Computed values

## K3Cu2NiBr9 (C2/m)
r2SCAN+U+rVV10 results
mean Bader effective charge Q_B of K: 0.87 e
mean Bader effective charge Q_B of Cu: 0.77 e
mean Bader effective charge Q_B of Ni: 0.99 e
mean Bader effective charge Q_B of Br: -0.57 e

## La6Sb2AsSe3 (C2/m)
r2SCAN+rVV10 results
mean Bader effective charge Q_B of La: 1.59 e
mean Bader effective charge Q_B of Sb: -1.66 e
mean Bader effective charge Q_B of As: -1.81 e
mean Bader effective charge Q_B of Se: -1.46 e

## Ti4MoCo3 (P4/mmm)
DFT-r2SCAN results
mean Bader effective charge Q_B of Ti: 1.26 e
mean Bader effective charge Q_B of Mo: -1.16 e
mean Bader effective charge Q_B of Co: -1.29 e

## alpha-EuB3O6
DFT-r2SCAN results
mean Bader effective charge Q_B of Eu: 2.23 e
mean Bader effective charge Q_B of B: 2.44 e
mean Bader effective charge Q_B of O: -1.59 e

## Sc2MgAu4In (R-3m)
DFT-r2SCAN results
mean Bader effective charge Q_B of Sc: 1.66 e
mean Bader effective charge Q_B of Mg: 1.61 e
mean Bader effective charge Q_B of Au: -1.34 e
mean Bader effective charge Q_B of In: 0.43 e

## Cs6OsP4 (P63mc)
r2SCAN+rVV10 results
mean Bader effective charge Q_B of Cs: 0.67 e
mean Bader effective charge Q_B of Os: 0.01 e
mean Bader effective charge Q_B of P: -1.00 e

## Cu7Ag (P-1)
DFT-r2SCAN results
mean Bader effective charge Q_B of Cu: 0.03 e
mean Bader effective charge Q_B of Ag: -0.18 e

## BaLa2Ni4Ga2 (C2/m)
DFT-r2SCAN results
mean Bader effective charge Q_B of Ba: 1.09 e
mean Bader effective charge Q_B of La: 1.22 e
mean Bader effective charge Q_B of Ni: -0.70 e
mean Bader effective charge Q_B of Ga: -0.37 e

## Ca2BiScO6 (P21/c)
DFT-r2SCAN results
mean Bader effective charge Q_B of Ca: 1.60 e
mean Bader effective charge Q_B of Bi: 2.60 e
mean Bader effective charge Q_B of Sc: 2.11 e
mean Bader effective charge Q_B of O: -1.32 e

## TiOI (Pmmn)
r2SCAN+U+rVV10 results
mean Bader effective charge Q_B of Ti: 1.91 e
mean Bader effective charge Q_B of O: -1.36 e
mean Bader effective charge Q_B of I: -0.55 e

## RbTl2PaCl8 (P2/m)
r2SCAN+rVV10 results
mean Bader effective charge Q_B of Rb: 0.88 e
mean Bader effective charge Q_B of Tl: 0.75 e
mean Bader effective charge Q_B of Pa: 2.66 e
mean Bader effective charge Q_B of Cl: -0.63 e

## AgSi2BO6 (C2/c)
DFT-r2SCAN results
mean Bader effective charge Q_B of Ag: 0.71 e
mean Bader effective charge Q_B of Si: 3.35 e
mean Bader effective charge Q_B of B: 2.46 e
mean Bader effective charge Q_B of O: -1.65 e

## ScNb3(PO4)6 (R3)
DFT-r2SCAN results
mean Bader effective charge Q_B of Sc: 2.25 e
mean Bader effective charge Q_B of Nb: 3.04 e
mean Bader effective charge Q_B of P: 3.92 e
mean Bader effective charge Q_B of O: -1.45 e

## MgSb3 (Pmm2)
r2SCAN+rVV10 results
mean Bader effective charge Q_B of Mg: 1.55 e
mean Bader effective charge Q_B of Sb: -0.52 e

## Mg2Se3O8 (C2/c)
DFT-r2SCAN results
mean Bader effective charge Q_B of Mg: 1.78 e
mean Bader effective charge Q_B of Se: 2.09 e
mean Bader effective charge Q_B of O: -1.23 e

## LaPt2Zn5 (Immm)
DFT-r2SCAN results
mean Bader effective charge Q_B of La: 1.63 e
mean Bader effective charge Q_B of Pt: -1.32 e
mean Bader effective charge Q_B of Zn: 0.20 e